r2SCAN+rVV10 gives GeBi2Po4 (R-3m) a states at Fermi level with spin-orbit coupling of 0.10 per eV per atom.
r2SCAN+rVV10 gives SbTe (Imm2) a states at Fermi level with spin-orbit coupling of 0.014 per eV per atom.
r2SCAN meta-GGA gives IrO6PdRb (P312) a states at Fermi level with spin-orbit coupling of 0.31 per eV per atom.
r2SCAN meta-GGA gives CoPdTe6 (P-1) a states at Fermi level with spin-orbit coupling of 0.52 per eV per atom.
r2SCAN+rVV10 predicts that pilsenite (Bi4Te3) has a states at Fermi level with spin-orbit coupling of 0.02 per eV per atom.
r2SCAN+rVV10 gives Bi6La5Sr (C2/m) a states at Fermi level with spin-orbit coupling of 0.31 per eV per atom.
r2SCAN meta-GGA predicts that Y8PtAu2 (C2/m) has a states at Fermi level with spin-orbit coupling of 0.63 per eV per atom.
r2SCAN meta-GGA predicts that Cs5IrO6 (C2/m) has a states at Fermi level with spin-orbit coupling of 0.28 per eV per atom.
r2SCAN+rVV10 predicts that BiGa2Sb (I-42d) has a states at Fermi level with spin-orbit coupling of 0.016 per eV per atom.
r2SCAN meta-GGA gives NiPPt5 (P4/mmm) a states at Fermi level with spin-orbit coupling of 0.51 per eV per atom.
r2SCAN meta-GGA gives NiPt3 (P-6m2) a states at Fermi level with spin-orbit coupling of 0.86 per eV per atom.
r2SCAN meta-GGA predicts that Ba2Ir3MnO12 (R-3m) has a states at Fermi level with spin-orbit coupling of 0.22 per eV per atom.
r2SCAN meta-GGA predicts that IrK2O6Pa (Fm-3m) has a states at Fermi level with spin-orbit coupling of 0.27 per eV per atom.
r2SCAN+rVV10 gives BiCsKLi (R3m) a states at Fermi level with spin-orbit coupling of 0.011 per eV per atom.
r2SCAN+rVV10 predicts that NaAg2IrCl8 (P2/m) has a states at Fermi level with spin-orbit coupling of 0.49 per eV per atom.
r2SCAN meta-GGA predicts that IrNaO6Pt (P-31c) has a states at Fermi level with spin-orbit coupling of 0.50 per eV per atom.